Calculated properties

## otherwise H-terminated Si(110), reaction Sb(CH3)3(g) → Sb(CH3)2* + CH3* (dissociative adsorption) at two bonded surface atoms (bare Si and bare Si), periodic surface cell, 1.25 nm²
transition-state theory on r2SCAN+rVV10 results
remark: this method missed its lab check on barriers
log10 of the rate constant of crossing the barrier in s⁻¹ (from the adsorbed state, 400 °C): 3.1
log10 of the rate constant of crossing the barrier in s⁻¹ (from the adsorbed state, 600 °C): 5.8
log10 of the rate constant of crossing the barrier in s⁻¹ (from the adsorbed state, 800 °C): 7.5
log10 of the rate constant of crossing the barrier in s⁻¹ (from the adsorbed state, 1000 °C): 8.7